compound & symmetry & system & functional & calculated band gap [eV] \\
\hline
ordered W₀.₅Mo₀.₅Te₂ & P3̄m1 & (0001) in-plane biaxial strain of +1.5%, no out-of-plane cell relaxation & DFT (LDA) & 0.7 \\
SrCeO3 & P3m1 & - & B3LYP & 3.7 \\